{"compound": "RbBH4", "space_group": "Pnma", "method": "r²SCAN", "ρ [g/cc]": 2.01, "cohesive energy [eV per atom]": 3.17, "experiment": "RbBH4 (cubic, Fm-3m): density = 1.92 g/cm³"}
{"compound": "inverse spinel MgIn2S4", "space_group": "Imma", "method": "r2SCAN+rVV10", "ρ [g/cc]": 4.12, "energy relative to competing phases [meV/atom]": -15, "cohesive energy [eV per atom]": 3.83, "experiment": "MgIn2S4 (spinel, Fd-3m): density = 4.132 g/cm³ (X-ray density)"}
{"compound": "NaTaMoO6", "space_group": "R3", "method": "r²SCAN", "ρ [g/cc]": 5.77, "energy relative to competing phases [meV/atom]": 58}
{"compound": "Pt-Zn-Sn compound PtZnSn", "space_group": "R-3m", "method": "r2SCAN+rVV10", "ρ [g/cc]": 10.79, "energy relative to competing phases [meV/atom]": 68, "cohesive energy [eV per atom]": 4.19, "Fermi-level density of states [per eV per atom]": 0.33}